We ran r²SCAN on monoclinic PdCo3SiGe3 [Cm, no. 8] and found that its a-axis lattice constant is 11.66 Å, its cell length b is 3.585 Å, its lattice parameter c is 5.438 Å, its mass density is 8.159 g/cm3, its mean nearest-neighbor separation is 2.317 Å and its conventional unit cell angle β is 108.6 deg.
We ran HSE on Se on the O site in trigonal SrBi2O6 [P-31m, no. 162] (1 in 18) and found that its theoretical largest eigenvalue gap in the neighborhood of the Fermi level is 1.613 eV and its theoretical occupied-unoccupied gap is 1.613 eV. Measurements on undoped SrBi2O6 (P-31m) find an optical gap of 2.0 eV (diffuse reflectance).
We ran r²SCAN on rhombohedral Pd3Se2 [R3, no. 146] and found that its density of states N(E) averaged over approximately E_F ± 0.4 eV is 0.379 states/eV per atom.
When KLiRhF6 [P312] is calculated with HSE, the theoretical occupied-unoccupied gap is 2.268 eV and the largest on-site spin moment is 0.802 Bohr magnetons.
We ran GGA-PBEsol on the rhombohedral ordered PbSnSe0.5Te1.5 (10-10) surface [R-3m, no. 166] (3.8 Å film) and found that its γ_surf is 0.42 J/m².
We ran r²SCAN on the orthorhombic Sc3Rh (010) surface [Pnma, no. 62] (4.2 Å film) and found that its E_vac − E_F is 2.77 eV.
We ran GGA-PBEsol on neutral Cr on the Al site (14-fold site) in tetragonal LuCr4Al8 [I4/mmm, no. 139] (26-atom cell) and found that its average outward breathing displacement of the defect's nearest neighbours is -0.056 Å and its greatest distance moved by any host atom is 0.135 Å.
When hexagonal Co3Ru3Ge2Si [P-62m, no. 189] is calculated with r²SCAN, the density of states N(E) averaged over approximately E_F ± 0.4 eV is 0.690 states/eV per atom, the spin polarisation near the Fermi level is -50.15 % and the largest on-site spin moment is 1.862 Bohr magnetons.
We ran DFT-LDA on Cr3Si-type Mo3Sn and found that its density of states N(E) averaged over approximately E_F ± 0.4 eV is 0.565 states/eV per atom.
When tetragonal UIrSi3 [I4mm, no. 107] is calculated with HSE, the density of states N(E) averaged over approximately E_F ± 0.2 eV is 0.333 states/eV per atom, the spin polarisation near the Fermi level is 24.28 % and the largest on-site spin moment is 2.169 Bohr magnetons.
We ran GGA-PBEsol on Ca on the Sr site in orthorhombic Sr2Cu3O5 [Cmmm, no. 65] (1 in 8) and found that its density of states N(E) averaged over approximately E_F ± 0.4 eV is 0.265 states/eV per atom.
When tetragonal Sc2Cu2In [P4/mbm, no. 127] is calculated with WC, the density of states N(E) averaged over approximately E_F ± 0.2 eV is 0.774 states/eV per atom.
We ran SevenNet-l3i5 (machine-learned potential) on rhombohedral ordered MgAl0.5Ga1.5O4 [R-3m, no. 166] and found that its atomic volume is 10.5 Å^3/atom.
When tetragonal BaZnTiSe4 [P4/nbm, no. 125] is calculated with DFT-LDA, the theoretical E_gap is 1.70 eV.
We ran r2SCAN+rVV10 on triclinic V3SnO8 [P1, no. 1] and found that its theoretical largest eigenvalue gap in the neighborhood of the Fermi level is 0.279 eV and its theoretical occupied-unoccupied gap is 0.279 eV.
When I on the Te site (3-fold site) in Chevrel-phase Mo3Te4 (1 in 16) is calculated with DFT-LDA, the energy of substitution is -0.66 eV.